SrLa4Ag5 in P4/mmm, No. 123 was studied in r2SCAN, where its formation energy per atom equals -0.26 eV per atom.